{"compound": "an O vacancy near the interface of monoclinic HfO2(001) on amorphous SiO2", "system": "0.8 Å into the monoclinic HfO2 from interface 2", "method": "r2SCAN", "remark": "one site in one model; the same calculation in HSE06 missed its lab check", "height of the +1/0 charge-state transition level above the valence band maximum of monoclinic HfO2 [eV]": 3.47, "height of the 0/-1 charge-state transition level above the valence band maximum of monoclinic HfO2 [eV]": 4.57}